DFT results

## TaN (P-6m2), WC-type structure, under a constant hydrostatic pressure of 4 GPa, in tension along [0001], other stresses relaxed, stress and strain counted from the hydrostatic state
r²SCAN results
strain enthalpy at 1% tensile strain: 2.7 meV per atom
strain enthalpy at 2.5% tensile strain: 16.5 meV per atom
strain enthalpy at 5% tensile strain: 63.4 meV per atom
strain enthalpy at 7.5% tensile strain: 137.2 meV per atom
strain enthalpy at 10% tensile strain: 234.8 meV per atom
strain enthalpy at 12.5% tensile strain: 353.4 meV per atom

## AlRu (Pm-3m, #221), relaxed [111] tensile loading at a fixed hydrostatic pressure of 4 GPa, with the pressurized crystal as the stress and strain reference
r²SCAN results
remark: run without spin, though a magnetic state lies lower at the highest stress; past the first instability in r2SCAN
strain enthalpy at 30% tensile strain: 483.8 meV per atom

## WSi2 (I4/mmm), C11b structure, under a constant hydrostatic tension of 2 GPa, in tension along [001], other stresses relaxed, stress and strain counted from the hydrostatic state
r²SCAN results
strain enthalpy at 1% tensile strain: 2.2 meV per atom
strain enthalpy at 2.5% tensile strain: 13.1 meV per atom
strain enthalpy at 5% tensile strain: 48.4 meV per atom
strain enthalpy at 7.5% tensile strain: 100.0 meV per atom

## CoSi2 (Fm-3m, #225), fluorite-type structure, under a constant hydrostatic pressure of 8 GPa, in shear on (001) along [110], other stresses relaxed, stress and strain counted from the hydrostatic state
r²SCAN results
ΔH_strain at 1.4% shear strain: 0.8 meV per atom
ΔH_strain at 3.5% shear strain: 5.0 meV per atom
ΔH_strain at 7% shear strain: 19.8 meV per atom
ΔH_strain at 10.5% shear strain: 42.9 meV per atom

## Si (Fd-3m, #227), constant hydrostatic P = −2 GPa, (111)[11-2] shear, other σij relaxed, stress and strain referenced to the state under P alone
r²SCAN results
ΔH_strain at 42% shear strain: 397.5 meV per atom
ΔH_strain at 45.5% shear strain: 441.6 meV per atom